First-principles data

Task: estimate the RPBE result for the NbMoB (111) surface in Cmcm.
Answer: adsorption energy of intact H2O (RPBE) -0.55 eV

Q: What does RPBE give for the (110) surface of Pd2B in Pnnm?
A: The adsorption energy of intact H2O (RPBE) is -0.26 eV.

Task: estimate the RPBE result for the InTi3N2 (10-10) surface in P6_3/mmc.
Answer: adsorption energy of intact H2O (RPBE) -0.49 eV

Task: estimate the RPBE result for the HfZrC2 (10-14) surface in R-3m.
Answer: adsorption energy of intact H2O (RPBE) -0.36 eV